## Ta₃W (space group R-3m), neutral W vacancy (V_W), calculated in a cell of 32 atoms
DFT-r2SCAN results
density of states within about 0.4 eV of the Fermi level: 1.013 states/eV per atom

## PtPd8Sn2, (001) film, about 12 Å thick (on the ordered crystal's own axes)
HSE12s results
theoretical band gap: 0.00 eV

## La₂N₃Ru (space group Immm), C at the N position (C_N) (next to 2 Ru), 1 out of 15
DFT-PBEsol results
density of states within about 0.4 eV of the Fermi level: 0.652 states/eV per atom

## GaGe₂MgSr (space group I-4m2), neutral Mg vacancy (V_Mg), calculated in a cell of 25 atoms
DFT-HSE06 results
density of states within about 0.4 eV of the Fermi level: 0.315 states/eV per atom